DFT results

Q: What does r2SCAN+rVV10 give for OsF4 (Fdd2, #43)?
A: The density is 6.98 g/cm³, the energy above competing phases is 93 meV/atom and the cohesive energy is 4.20 eV/atom.

Q: What does PBE give for NaVCl3 (Pnnm, #58)?
A: The volume is 25.2 Å³ per atom.

Task: estimate the HSE06 result for MnF3 (C2/c, #15).
Answer: calculated band gap 2.35 eV

Q: What does r2SCAN+U+rVV10 give for Co2TeO6 (P2_1/c, #14)?
A: The volume is 10.6 Å³ per atom.

Task: estimate the PBEsol result for MgAu2RhO4 (P2/m, #10).
Answer: magnetic moment 0.00 μB per atom

Task: estimate the HSE06 result for LuAgCu4S4 (P2_1/c, #14).
Answer: magnetic moment 0.00 μB per atom

Task: estimate the r2SCAN result for CsCr3Sb5 (Amm2).
Answer: magnetic moment 0.00 μB per atom

Task: estimate the r2SCAN+U result for Fe2OCl2 (I4/mmm).
Answer: calculated least direct gap 2.84 eV

Task: estimate the r2SCAN+D4 result for PtXeF8 (P-1, #2).
Answer: density 5.22 g/cm³ and energy above competing phases 21 meV/atom

Task: estimate the r2SCAN result for UIrPN (P4/nmm, #129) (remark: the magnetic order is undecided).
Answer: magnetic moment 0.00 μB per atom

Q: What does r2SCAN give for Ba2GdBiO6 (Fm-3m, #225)?
A: The density is 7.52 g/cm³, the energy above competing phases is 11 meV/atom and the cohesive energy is 5.36 eV/atom.

Task: estimate the r2SCAN+rVV10 result for Ba2MnO3(OH) (P2_1, #4).
Answer: largest atomic moment 3.28 μB, magnetisation 0.42 T, size of the spin polarisation at Fermi level 100 % and lead of parallel spins over the best other order 0.0 meV per magnetic atom

Q: What does r2SCAN give for TlGdCu2F8 (I422, #97)?
A: The formation energy is -2.69 eV per atom.

Task: estimate the HSEsol result for AlSiCN (P3m1).
Answer: calculated least direct gap 5.44 eV, density 3.29 g/cm³ and energy above competing phases 34 meV/atom

Task: estimate the r2SCAN+rVV10 result for Mg2MnAl2N5 (C2, #5).
Answer: density 3.38 g/cm³, energy above competing phases 161 meV/atom and cohesive energy 4.90 eV/atom

Q: What does r2SCAN give for rock-salt ZrS?
A: The density is 5.74 g/cm³, the cohesive energy is 5.88 eV/atom and the states at Fermi level is 0.658 per eV per atom.